- clean m-ZrO2(-111), N atom (bonded to 2 C and Sn; one of 2 alike) of intact adsorbed Sn(NMe2)4, areal coverage of 0.75 per square nanometer: r2SCAN+rVV10 smallest bonded N–C distance 1.43 Å, longest N–C bond length 1.44 Å, bond length d(N-Sn) 2.07 Å, height above the topmost non-hydrogen atom of the adsorbate-free surface 2.7 Å
- pristine (0001) facet of β-phase Si3N4, N atom (bonded to 2 C and Ta, and to Si of the surface; one of 2 alike) of intact adsorbed Ta(NtBu)(NEt2)3, areal coverage of 0.67 per square nanometer: r2SCAN+rVV10 (remark: the surface is metastable, as it has a lower form) smallest bonded N–C distance 1.51 Å, longest N–C bond length 1.52 Å, bond length d(N-Ta) 2.24 Å, nitrogen–silicon bond distance to the surface 1.86 Å, height above the topmost non-hydrogen atom of the adsorbate-free surface 1.5 Å
- a-InGaZnO4 with OH coverage of 6.9 nm⁻², N atom (in C4H13N2OZr; bonded to 2 C and Zr, and to Ga of the surface) of the adsorbed product of the step O-Zr(NMe2)3* + H2O → O-Zr(NMe2)2(OH)* + HNMe2 (earlier: Zr(NMe2)4 binds at O-H and loses NMe2 as HNMe2), areal coverage of 0.86 per square nanometer: r2SCAN+rVV10 (remark: one small patch, and a learned potential made the glass; the surface is metastable, as it has a lower form; the product may have lower forms) smallest bonded N–C distance 1.46 Å, longest N–C bond length 1.47 Å, bond length d(N-Zr) 2.30 Å, nitrogen–gallium bond distance to the surface 1.98 Å, height above the topmost non-hydrogen atom of the adsorbate-free surface 0.8 Å
- bare InP (110) substrate, N atom (in C2H6N; bonded to 2 C, and to In of the surface) of the adsorbed product of the step Ti(NMe2)4 → Ti(NMe2)3* + NMe2*, areal coverage of 0.68 per square nanometer: r2SCAN+rVV10 (remark: the product may have lower forms) smallest bonded N–C distance 1.44 Å, longest N–C bond length 1.45 Å, nitrogen–indium bond distance to the surface 2.09 Å, height above the topmost non-hydrogen atom of the adsorbate-free surface 1.8 Å
- Si(100)-(2×1), with one H on each dimer atom, N atom (in C6H18N3V; bonded to 2 C and V; one of 3 alike) of the adsorbed product of the step Si-H* + V(NMe2)4 → Si-V(NMe2)3* + HNMe2, coverage 0.85 per nm²: r2SCAN+rVV10 (remark: the product may have lower forms) smallest bonded N–C distance 1.44 Å, longest N–C bond length 1.45 Å, bond length d(N-V) 1.85 Å, height above the topmost non-hydrogen atom of the adsorbate-free surface 3.1 Å